First-principles data

Task: estimate the r2SCAN+rVV10 result for the band of the Hf-O stretch of O bonded to Hf and three Zr (mixed with the Zr-O stretch of O bonded to Hf and three Zr; Hf-O stretch of OH bonded to Hf and two Zr; one mode per cell) at the reacting site after the step O-HfCl3* + H2O → O-HfCl2(OH)* + HCl (earlier: HfCl4 binds at O-H and loses Cl as HCl) on hydroxylated monoclinic ZrO2(-111) (bridging OH density 4.5 nm⁻²) (cell area 1.3 nm²) (remark: such values missed their lab check in r2SCAN+rVV10; the product may have lower forms; less sure, as it couples to atoms that were held).
Answer: harmonic wavenumber 501 cm-1 and harmonic wavenumber with D in place of H 501 cm-1

Q: What does r2SCAN+rVV10 give for the band of the bend of OH bonded to Hf and Si (the higher in wavenumber of 2 such; one mode per cell) at the reacting site after the step O-Hf(C5H5)(OH)2* + H2O → O-Hf(OH)3* + CpH (earlier: HfCp(NMe2)3 binds at O-H and loses NMe2 as HNMe2, then H2O replaces the grafted group's NMe2 with OH, releasing HNMe2 (twice)) on low-cristobalite SiO2(101) (single-silanol coverage: 4.9 nm⁻²) (cell area 1.6 nm²) (remark: such values missed their lab check in r2SCAN+rVV10; the product may have lower forms)?
A: The harmonic wavenumber is 1113 cm-1 and the harmonic wavenumber with D in place of H is 823 cm-1.

Q: What does GGA-PBEsol give for the band of the symmetric C-H stretch of CH3 bonded to Si (3 modes per cell) at the reacting site after the step SiMe3(NMe2) → SiMe3* + NMe2* on O/Mo(110) (2×1), 0.5 ML in threefold hollow sites (cell area 1.1 nm²) (remark: such values missed their lab check in r2SCAN+rVV10; the product may have lower forms)?
A: The harmonic wavenumber (intensity-weighted mean) is 2945 cm-1.

Task: estimate the r²SCAN result for B on Si's site next to P on Si's site in 3C-SiC in F-43m (3C polytype, charge 0, Cs symmetry, local vibrational mode: the 4th highest of 4, mainly a stretch of C-B, in a phonon gap) (remark: its lab check passed, but had no case like this).
Answer: harmonic wavenumber 677 cm-1, harmonic wavenumber (¹⁰B in place of ¹¹B at the defect's B) 683 cm-1 and harmonic wavenumber (¹³C in place of ¹²C at a C 1.77 Å from the defect's B) 663 cm-1

Task: estimate the r2SCAN+rVV10 result for the band of the antisymmetric deformation of SiH3 bonded to Si (2 modes per cell) at the reacting site after the step SiH3CH3(g) → SiH3* + CH3* (at two bonded surface atoms (bare Si and bare Si)) on otherwise H-covered Si(110) (1.3 nm² cell) (remark: the product may have lower forms).
Answer: harmonic wavenumber (intensity-weighted mean) 939 cm-1 and harmonic wavenumber with D in place of H 673 cm-1

Task: estimate the HSE06 at r2SCAN's lattice result for the K–H complex (K_Sn–H_i) in romarchite (SnO) (charge 0, C1 but nearly Cs symmetry, local vibrational mode: the 3rd highest of 3, a bend or wag of H across its bond to O) (remark: the structure may be metastable in r2SCAN).
Answer: harmonic wavenumber 797 cm-1

Q: What does PBEsol at r2SCAN's lattice give for the N–Zn complex (N_O–Zn_i) in ZnO (charge +1, C1 symmetry, local vibrational mode: the highest of 3 found about its light atoms, mainly a stretch of Zn-N) (remark: its lab check passed, but had no case like this)?
A: The harmonic wavenumber is 633 cm-1.

Q: What does rev-vdW-DF2 give for the band of the antisymmetric N-H stretch of NH2 bonded to Si (one mode per cell) at the reacting site after the step N-H* + Hf(NEtMe)4 → N-Hf(NEtMe)3* + HNEtMe on β-Si3N4(0001) with surface densities of 6.0 nm⁻² for NH2 and 6.0 nm⁻² for NH (cell area 1.5 nm²) (remark: such values missed their lab check in r2SCAN+rVV10; the product may have lower forms)?
A: The harmonic wavenumber is 3459 cm-1.

Task: estimate the r²SCAN result for the F–N complex (F_S–N_S) in molybdenite (MoS2) in P63/mmc (2H polytype, at the measured lattice, charge -1, Cs symmetry, local vibrational mode: the highest of 5).
Answer: harmonic wavenumber 595 cm-1 and harmonic wavenumber (¹⁵N in place of ¹⁴N at the defect's N) 576 cm-1

Task: estimate the rev-vdW-DF2 result for the band of the rock of CH3 bonded to Si (the higher in wavenumber of 2 such; 3 modes per cell) at the reacting site after the step SiMe3(NMe2) → SiMe3* + NMe2* on bare Cu(100) (1.0 nm² cell) (remark: such values missed their lab check in r2SCAN+rVV10; the product may have lower forms).
Answer: harmonic wavenumber (intensity-weighted mean) 809 cm-1

Q: What does rev-vdW-DF2 give for the band of the symmetric N-H stretch of NH2 bonded to two Hf (one mode per cell) at the reacting site before the step N-H* + SiMe3(NMe2) → N-SiMe3* + HNMe2 on aminated monoclinic HfO2(001) with surface densities of 3.8 bridging NH2/nm² and 3.8 bridging OH/nm² (cell area 1.1 nm²) (remark: such values missed their lab check in r2SCAN+rVV10)?
A: The harmonic wavenumber is 3378 cm-1.

Task: estimate the HSE06 at r2SCAN's lattice result for Si on B's site next to interstitial H in cubic BAs in F-43m (charge 0, C3v symmetry, local vibrational mode: the 3rd highest of 4, mostly of atoms other than the defect's H, 2-fold degenerate, in a phonon gap) (remark: its lab check passed, but had no case like this).
Answer: harmonic wavenumber (64-site cell, one k-point) 515 cm-1

Q: What does r²SCAN give for the Al–Li complex (Al_Ge–Li_i) in Ge (at the measured lattice, charge 0, C3v symmetry, local vibrational mode: the highest of 4, shared by the defect's Al and Li)?
A: The harmonic wavenumber is 451 cm-1, the harmonic wavenumber (64-site cell, one k-point) is 460 cm-1 and the harmonic wavenumber (⁶Li in place of ⁷Li at the defect's Li) is 461 cm-1.

Q: What does rev-vdW-DF2 give for the band of the O-H stretch of hydrogen-bonded OH bonded to In and Zr (one mode per cell) at the reacting site before the step O-ZrCl3* + H2O → O-ZrCl2(OH)* + HCl (earlier: ZrCl4 binds at O-H and loses Cl as HCl) on amorphous InGaZnO4 surface with 6.9 OH groups per nm² (cell area 1.2 nm²) (remark: such values missed their lab check in r2SCAN+rVV10; one small patch, and a learned potential made the glass; other bonds also changed, which the equation doesn't show)?
A: The harmonic wavenumber is 2361 cm-1.

Q: What does r2SCAN+rVV10 give for the band of the Co-O stretch of O bonded to three Co and Mo (mixed with the Mo-O stretch of O bonded to three Co and Mo; one mode per cell) at the reacting site after the step MoOCl4 → MoOCl3* + Cl* on clean Co(0001) (cell area 0.8 nm²) (remark: such values missed their lab check in r2SCAN+rVV10; the product may have lower forms)?
A: The harmonic wavenumber is 510 cm-1.

Task: estimate the RPBE at r2SCAN's lattice result for interstitial Be in wurtzite GaN in P63mc (charge +2, C3v symmetry, local vibrational mode: the 2nd highest of 3, in a phonon gap) (remark: its lab check passed, but had no case like this).
Answer: harmonic wavenumber 475 cm-1

Task: estimate the PBEsol at r2SCAN's lattice result for O on P's site next to O on P's site in zinc-blende GaP in F-43m (charge -2, C1 symmetry, local vibrational mode: the highest of 5, mainly a stretch of Ga-O) (remark: the cell may be too small).
Answer: harmonic wavenumber (64-site cell, one k-point) 579 cm-1

Q: What does GGA-PBEsol give for the band of the bend of OH bonded to two Al (the higher in wavenumber of 2 such; 5 modes per cell) at the reacting site before the step O-H* + RuCp2 → O-Ru(C5H5)* + CpH on hydroxylated α-Al2O3(0001), with 15.3 bridging OH per nm² (1.4 nm² cell) (remark: such values missed their lab check in r2SCAN+rVV10)?
A: The harmonic wavenumber (intensity-weighted mean) is 910 cm-1.

Q: What does r²SCAN give for the B–Li complex (B_Mg–Li_Mg) in MgO (charge 0, Cs symmetry, local vibrational mode: the highest of 4) (remark: its lab check passed, but had no case like this)?
A: The harmonic wavenumber is 1203 cm-1 and the harmonic wavenumber (¹⁰B in place of ¹¹B at the defect's B) is 1247 cm-1.

Q: What does rev-vdW-DF2 give for the band of the Si-N stretch of NH2 bonded to Si (2 modes per cell) on a-Si2N2O with NH2, OH and NH surface densities of 1.7, 3.4 and 3.4 nm⁻² (cell area 1.2 nm²) (remark: such values missed their lab check in r2SCAN+rVV10; one small patch, and a learned potential made the glass)?
A: The harmonic wavenumber (intensity-weighted mean) is 860 cm-1.

Task: estimate the r²SCAN result for the Cl–H complex (Cl_S–H_i) in zincblende ZnS (charge 0, C2v symmetry, local vibrational mode: the 2nd highest of 4, a bend or wag of H across its bonds to Zn and Zn).
Answer: harmonic wavenumber 882 cm-1, harmonic wavenumber (64-site cell, one k-point) 880 cm-1, harmonic wavenumber (D in place of the defect's H) 634 cm-1 and harmonic wavenumber (³⁷Cl in place of ³⁵Cl at the defect's Cl) 881 cm-1

Q: What does HSE give for a C atom occupying a S lattice site in tungstenite (WS2) in P63/mmc (2H polytype, at the measured lattice, charge -2, C3v symmetry, local vibrational mode: the 2nd highest of 3)?
A: The harmonic wavenumber is 629 cm-1.

Task: estimate the PBEsol at r2SCAN's lattice result for a P-on-In antisite defect in InP (charge +1, Td symmetry, local vibrational mode: the highest of 4, mostly of atoms other than the defect's P, 2-fold degenerate, in a phonon gap) (remark: its lab check passed, but had no case like this; the structure changed as it relaxed; the cell may be too small).
Answer: harmonic wavenumber (64-site cell, one k-point) 275 cm-1

Task: estimate the r2SCAN+rVV10 result for the band of the skeletal bend at La bonded to eight O (mixed with the Hf-O stretch of OH bonded to Hf and two La; bend of OH bonded to three La; one mode per cell) at the reacting site after the step O-H* + HfCl4 → O-HfCl3* + HCl on hydroxylated h-La2O3(0001) (10.0 OH nm⁻²) (cell area 1.2 nm²) (remark: such values missed their lab check in r2SCAN+rVV10; one of several forms of this termination; the product may have lower forms).
Answer: harmonic wavenumber 470 cm-1

Q: What does RPBE at r2SCAN's lattice give for an interstitial H atom in rhombohedral AlLaO3 in R-3c (charge -1, Ci symmetry, local vibrational mode: the 2nd highest of 3)?
A: The harmonic wavenumber (80-site cell, one k-point) is 1097 cm-1.

Q: What does HSE06 at r2SCAN's lattice give for Al on Ga's site next to Si on Ga's site in β-Ga2O3 in C2/m (charge +1, at a 6-fold site of Ga and a 4-fold site of Ga, Cs symmetry, local vibrational mode: the 2nd highest of 4) (remark: its lab check passed, but had no case like this)?
A: The harmonic wavenumber is 890 cm-1.

Task: estimate the rev-vdW-DF2 result for the band of the rock of CH3 bonded to C (mixed with the twist of CH2 bonded to C and Ir; the highest in wavenumber of 3 such; 2 modes per cell) at the reacting site after the step ZnEt* → Zn* + Et* (earlier: ZnEt2 dissociates at its bond to Et) on clean Ir(111) (cell area 1.0 nm²) (remark: such values missed their lab check in r2SCAN+rVV10; the product may have lower forms).
Answer: harmonic wavenumber (intensity-weighted mean) 1185 cm-1

Q: What does r2SCAN+rVV10 give for the band of the antisymmetric C-H stretch of CH3 bonded to Al (2 modes per cell) at the reacting site after the step AlMe2(OiPr) → AlMe(OiPr)* + Me* on bare Ru(0001) (1.0 nm² cell) (remark: such values missed their lab check in r2SCAN+rVV10; the product may have lower forms)?
A: The harmonic wavenumber (intensity-weighted mean) is 3087 cm-1, the anharmonic wavenumber (Morse estimate) is 2958 cm-1 and the harmonic wavenumber with D in place of H is 2283 cm-1.